First-principles data

a-HfO2 surface at a coverage of 6.7 OH/nm², band of the bend of OH bonded to two Hf (the 5th highest in wavenumber of 6 such; one mode per cell), 1.2 nm² surface cell by r2SCAN+rVV10 (remark: such values missed their lab check in r2SCAN+rVV10; one small patch, and a learned potential made the glass) => harmonic wavenumber 661 cm-1, harmonic wavenumber with D in place of H 510 cm-1
a-SiO2 surface at a coverage of 4.1 OH/nm², band of the Si-O stretch of OH bonded to Si (mixed with the bend of OH bonded to Si; the higher in wavenumber of 2 such; one mode per cell) at the reacting site before the step O-H* + O-Ru(C5H5)* → (O)2Ru* + CpH (earlier: RuCp2 binds at O-H and loses Cp as CpH), 1.5 nm² surface cell by DFT (PBEsol) (remark: such values missed their lab check in r2SCAN+rVV10; one small patch, and a learned potential made the glass) => harmonic wavenumber 1039 cm-1
a-InGaZnO4 surface at a coverage of 6.9 OH/nm², gain peak (mostly the O-H stretch of OH bonded to Ga) in the infrared difference spectrum (after less before, reacting groups only, field normal to the surface, 20 cm-1 line width) of the step O-GaMe2* + H2O → O-GaMe(OH)* + CH4 (earlier: GaMe3 binds at O-H and loses Me as CH4), 1.2 nm² surface cell by r2SCAN+rVV10 (remark: such values missed their lab check in r2SCAN+rVV10; one small patch, and a learned potential made the glass; the product may have lower forms) => harmonic wavenumber 3720 cm-1
InP, O_P-P_In associate, charge +1, C3v symmetry, local vibrational mode: the 2nd highest of 7 found about its light atoms, 2-fold degenerate by PBEsol at r2SCAN's lattice (remark: further local modes may be missing) => harmonic wavenumber (64-site cell, one k-point) 376 cm-1
β-Si3N4(0001) (NH2: 6.0 nm⁻², NH: 6.0 nm⁻²), band of the antisymmetric stretch of H bonded to two B (one mode per cell) at the reacting site after the step N-H* + B2H6 → N-B2H5* + H2, 1.5 nm² surface cell by DFT (PBEsol) (remark: such values missed their lab check in r2SCAN+rVV10; the product may have lower forms) => harmonic wavenumber 1679 cm-1
hydroxylated α-Al2O3(0001) (15.3 bridging OH/nm²), band of the Al-O stretch of OH bonded to two Al and Hf (one mode per cell) at the reacting site before the step O-H* + O-Hf(OH)3* → (O)2Hf(OH)2* + H2O (earlier: HfCl4 binds at O-H and loses Cl as HCl, then H2O replaces the grafted group's Cl with OH, releasing HCl (three times)), 1.4 nm² surface cell by r2SCAN+rVV10 (remark: such values missed their lab check in r2SCAN+rVV10; less sure, as it couples to atoms that were held) => harmonic wavenumber 658 cm-1
ruthenium(0001) carrying a quarter monolayer of oxygen in hcp hollows, (2×2), gain peak (mostly the antisymmetric deformation of CH3 bonded to N; the 2nd highest in wavenumber of 3 such) in the infrared difference spectrum (after less before, reacting groups only, field normal to the surface, 20 cm-1 line width) of the step Hf(NMe2)4 → Hf(NMe2)3* + NMe2*, 1.0 nm² surface cell by r2SCAN+rVV10 (remark: such values missed their lab check in r2SCAN+rVV10; the product may have lower forms) => harmonic wavenumber 1481 cm-1
uncovered (110) face of molybdenum, band of the W-F stretch of F bonded to Mo and W (2 modes per cell) at the reacting site after the step WF6 → WF5* + F*, 1.1 nm² surface cell by rev-vdW-DF2 (remark: such values missed their lab check in r2SCAN+rVV10; the product may have lower forms) => harmonic wavenumber (intensity-weighted mean) 486 cm-1
H-terminated Si(100)-(2×1) (one H per dimer atom), band of the Mo-Si stretch of Si bonded to Mo and three Si (mixed with the motion of the slab's own bonds; one mode per cell) at the reacting site after the step Si-H* + Mo(NtBu)2(NMe2)2 → Si-Mo(NtBu)2(NMe2)* + HNMe2, 1.2 nm² surface cell by r2SCAN+rVV10 (remark: the product may have lower forms) => harmonic wavenumber 391 cm-1
monoclinic O2Zr, C_O-Ca_Zr associate, charge +4, at a 3-fold site of O, C1 symmetry, local vibrational mode: the highest of 4 by r2SCAN meta-GGA (remark: its lab check passed, but had no case like this) => harmonic wavenumber 1540 cm-1, harmonic wavenumber (¹³C in place of ¹²C at the defect's C) 1497 cm-1, harmonic wavenumber (¹⁸O in place of ¹⁶O at an O 1.27 Å from the defect's C) 1523 cm-1
bixbyite In2O3 in Ia-3, Ti on In's site next to interstitial O, charge -1, C1 symmetry, local vibrational mode: the 2nd highest of 4, mostly of atoms other than the defect's O by r2SCAN meta-GGA (remark: its lab check passed, but had no case like this) => harmonic wavenumber 710 cm-1, harmonic wavenumber (¹⁸O in place of ¹⁶O at the defect's O) 708 cm-1
4H-CSi, As_Si-N_i associate, 4H polytype, charge +1, C1 symmetry, local vibrational mode: the 3rd highest of 4 by r2SCAN meta-GGA (remark: may lie within the host's longitudinal optical band) => harmonic wavenumber 1012 cm-1, harmonic wavenumber (¹³C in place of ¹²C at a C 1.35 Å from the defect's N) 982 cm-1
GaN, Si_Ga-V_Ga associate, charge 0, C1 symmetry, local vibrational mode: the 3rd highest of 7, mainly a stretch of N-Si by RPBE at r2SCAN's lattice (remark: the ground state's spin is unsure; may lie within the host's longitudinal optical band) => harmonic wavenumber 748 cm-1
2×1 reconstruction of clean Si0.75Ge0.25(001), band of the wag of AsH2 bonded to Si (one mode per cell) at the reacting site after the step AsH3(g) → AsH2* + H* (at the two atoms of one dimer (bare Si and bare Si)), 2.4 nm² surface cell by rev-vdW-DF2 (remark: the product may have lower forms) => harmonic wavenumber 573 cm-1
rhombohedral AlLaO3 in R-3c, no. 167, N_O, charge +3, C1 symmetry, local vibrational mode: the 2nd highest of 3 found about its light atoms by PBEsol at r2SCAN's lattice (remark: its lab check passed, but had no case like this) => harmonic wavenumber 874 cm-1
uncovered (111) face of iridium, band of the skeletal bend at C bonded to three Ir and O (mixed with the antisymmetric Ir-C stretch of C bonded to three Ir and O; skeletal bend at Ir bonded to C and 9 Ir; one mode per cell) at the reacting site after the step CoCp(CO)2 → Co(C5H5)(CO)* + CO*, 1.0 nm² surface cell by DFT (PBEsol) (remark: such values missed their lab check in r2SCAN+rVV10; the product may have lower forms) => harmonic wavenumber 334 cm-1